First-principles data

- Na$_5$SnP$_3$ in P2$_1$/c: r2SCAN ΔH$_f$ -0.5 eV per atom
- Mg$_2$Ni$_3$Al in P6$_3$/mmc: r2SCAN mean Bader atomic volume of magnesium 5.7 Å^3, mean Bader atomic volume of nickel 20.2 Å^3, mean Bader atomic volume of aluminum 8.9 Å^3
- Tl$_2$Sn$_2$Se$_3$ in C2/m: r2SCAN+rVV10 electric field gradient V$_{zz}$ at Tl -8.98 ×10²¹ V/m², EFG asymmetry parameter η at the Tl site 0.31, electric field gradient V$_{zz}$ at Sn -14.1 ×10²¹ V/m², EFG asymmetry parameter η at the Sn site 0.01
- K2Zn2Te2S in C2/m: r2SCAN+rVV10 effective mass of electrons along the crystallographic b axis 0.17 m₀, electron eff. mass (12° off the (100) normal) 0.46 m₀, electron effective mass along a direction 12° from [001] 1.6 m₀
- HoTmO2(CN2) in P3m1: r2SCAN shifted to the HSE06 gap ordinary refractive index at 589 nm 1.85, refractive index along the c axis at 589 nm 2.22
- SrSb$_5$ in C2/m: r2SCAN+rVV10 Im ε$_{inter}$ at ħω = 3 eV 9.3, Im ε$_{inter}$ at ħω = 5 eV 6.3
- YAcBi$_2$O$_6$ in R3: r2SCAN calculated band gap E$_g$ 3.5 eV
- Tl$_3$Y$_2$AcTe$_6$ in C2/m: r2SCAN+rVV10 calculated band gap E$_g$ 1.0 eV